DFT results

diamond cubic Si [Fd-3m], C interstitial neighboring a substitutional Sb atom, charge +2, spin 1/2, about Cs symmetry, nucleus: Si with 4 Si at 2.33 to 2.36 Å, 3.36 Å from the atom with the most spin, mean of 2 alike; r2SCAN on HSE06 geometries (remark: the isotropic part lacks core polarization); isotropic hyperfine interaction with the ²⁹Si nucleus: -21.0 MHz; b(²⁹Si) (A∥ = a + 2b): -5.08 MHz